DFT results

According to HSE06, orthorhombic As4GeZn2(100) surface [Pnma] (As-terminated, with Zn2GeAs beneath, from the bulk band edges) has an ionization energy of 5.18 eV.
According to r2SCAN, triclinic CaGeO5Zr(10-2) surface [P-1] (O-terminated, with O and O beneath, from the bulk band edges) has an ionization energy of 8.12 eV.
At the r2SCAN+U level, orthorhombic CrF5Rb2(001) surface [Pnma] (Rb-terminated, with F beneath, from the bulk band edges) shows an ionization energy of 4.90 eV.
At the HSE06 level, monoclinic C6CoCs2N6Na(001) surface [P2_1/c] (N-terminated, with a half layer of Cs and C beneath, from the bulk band edges) shows an ionization energy of 7.93 eV.
According to HSE06, the (20-1) surface of AsTeSe [C2/m] (ending in Se over Te, from the bulk band edges) has an ionization energy of 4.75 eV.
At the HSE06 level, tetragonal AlCuGa4Te8(001) surface [P-42m] (terminated by a half layer of Cu, with 2 Te beneath, from the bulk band edges) shows an ionization energy of 5.28 eV.
According to HSE06, the (10-12) surface of Li2CeP2 [P-3m1] (ending in P over Li, from the bulk band edges) has an ionization energy of 4.78 eV.
At the HSE06 level, tetragonal NaORb(101) surface [P4/nmm] (Rb-terminated, with Na beneath, from the bulk band edges) shows an ionization energy of 2.52 eV.
According to r2SCAN, the (11-20) surface of Cu3VTe3S [R3m] (ending in Te (out of CuTe) over Cu (out of CuTe) and CuVTeS, from the bulk band edges) has an ionization energy of 4.40 eV.
At the HSE06 level, monoclinic CoO6Sr3Zn(110) surface [C2/c] (O-terminated, with SrZn, O, Sr and O beneath, from the bulk band edges) shows an ionization energy of 5.23 eV.
At the HSE06 level, triclinic Ba4Bi2O9(10-2) surface [P-1] (O-terminated, with Ba2Bi4O8 beneath, from the bulk band edges) shows an ionization energy of 5.68 eV.
According to HSE06, tetragonal ordered Hg0.5Zn0.5Te(001) surface [P-4m2] (terminated by a half layer of Hg, with Te beneath, from the bulk band edges) has an ionization energy of 5.11 eV.
According to HSE06, rhombohedral HoNaSe2(0001) surface [R-3m] (terminated by a half layer of Na, with Se beneath, from the bulk band edges) (remark: 4f levels left out) has an ionization energy of 3.53 eV.
According to HSE06, monoclinic HNaO4Se(001) surface [P2_1/c] (Na-terminated, with O beneath, from the bulk band edges) has an ionization energy of 7.96 eV.
According to HSE06, tetragonal AgAs2In3S2(001) surface [P-4m2] (terminated by a half layer of Ag, with S beneath, from the bulk band edges) has an ionization energy of 5.71 eV.
At the r2SCAN+U level, β-B4MnO7(100) surface (O-terminated, with B beneath, from the bulk band edges) shows an ionization energy of 9.21 eV.
According to r2SCAN, the (02-21) surface of Ba6SrZr(BO3)6 [R-3] (ending in B over O, from the bulk band edges) has an ionization energy of 5.13 eV.
According to HSE06, monoclinic CuLaSeTe(11-1) surface [P2_1/c] (Te-terminated, with Cu beneath, from the bulk band edges) has an ionization energy of 5.09 eV.
According to r2SCAN, orthorhombic BaO7SrTa2(011) surface [Immm] (terminated by a half layer of Sr, with 2 O beneath, from the bulk band edges) has an ionization energy of 6.04 eV.
At the r2SCAN+U level, monoclinic K2Co(HPO3)2·2H2O(001) surface [C2/m] (H-terminated, with O beneath, from the bulk band edges) shows an ionization energy of 5.49 eV.
According to r2SCAN, the (130) surface of Zr3WN6 [Cmc21] (ending in N over Zr and N, from the bulk band edges) has an ionization energy of 5.14 eV.
According to r2SCAN+U, the (100) surface of Ba2TaMoO6 [Fm-3m] (ending in Ba2O2 over TaMoO4, from the bulk band edges) has an ionization energy of 2.20 eV.
According to HSE06, rhombohedral InPb8Rb5(01-12) surface [R-3m] (terminated by Rb (out of RbPb), with Pb (out of RbPb) and Rb beneath, from the bulk band edges) has an ionization energy of 2.28 eV.
According to HSE06, monoclinic KP2S7V(021) surface [C2] (S-terminated, with S and V beneath, from the bulk band edges) has an ionization energy of 6.75 eV.